At the harmonic transition-state theory on optB88-vdW//rev-vdW-DF2 level, CO2 dissociation to CO + O on Ir(211) with 9.1 preadsorbed CO per nm² (cell cross-section 1.09 nm^2) (remark: the same calculation in rev-vdW-DF2 missed its lab check on clean surfaces' barriers) shows a 200 °C forward rate constant, log10(k/s⁻¹) of -1.0, a 300 °C forward rate constant, log10(k/s⁻¹) of 1.1, a 400 °C forward rate constant, log10(k/s⁻¹) of 2.5, a log10 kb (s⁻¹ per site, unit coverages) at 300 °C of 6.2 and a decadic logarithm of the reactive sticking coefficient at 300 °C in the absence of blocking by the layer of -11.2.
At the harmonic transition-state theory on RPBE//rev-vdW-DF2 level, the reaction Rh(hfac)(CO)2* → Rh(hfac)(CO)* + CO* on Rh(100) (hfac: hexafluoroacetylacetonate) shows a 200 °C forward rate constant, log10(k/s⁻¹) of 10.9, a 300 °C forward rate constant, log10(k/s⁻¹) of 11.3, a 400 °C forward rate constant, log10(k/s⁻¹) of 11.5, a log10 kb (s⁻¹ per site, unit coverages) at 300 °C of 8.7 and a log10 of the fraction of gas-phase collisions with the surface that lead to reaction at 300 °C of 0.0.
At the harmonic transition-state theory on r2SCAN+rVV10//rev-vdW-DF2 level, the reaction MoCp(CO)2(NO)* → Mo(cyclo[CCHCHCHCH])(CO)2(NO)* + H* on Mo(111) (remark: the same calculation in rev-vdW-DF2 missed its lab check on barriers; an adsorbate's ring lies on the surface, and has nearly left its metal; the barrier may be too low, as DFT didn't follow the whole path; it probably has a faster way to split) shows a 200 °C forward rate constant, log10(k/s⁻¹) of 3.6, a 300 °C forward rate constant, log10(k/s⁻¹) of 5.4 and a 400 °C forward rate constant, log10(k/s⁻¹) of 6.7.